First-principles data

* Sr2Pt6Sn (space group C2/m, No. 12): PET-OMat-S (machine-learned potential) shear modulus (Hill average) 42.15 GPa, Young's modulus (Hill average) 113.0 GPa, Poisson's ratio (Hill average) 0.341, longitudinal speed of sound in a polycrystal 3.633 km/s, transverse speed of sound in a polycrystal 1.787 km/s, elastic Debye temperature 218.4 K
* TiNb4Pt3 (space group Cmmm, No. 65): DFT-r2SCAN volume 16 Å³/atom